DFT results

According to LDA, TiNb5Fe4Pd2 (space group I4/mmm) (remark: doubtful: it includes the strain energy of another functional's geometry) has a Ti3Fe2Pd–Nb3Fe2Pd mixing energy (P4/mmm endmembers as reference) of -68.60 meV/atom.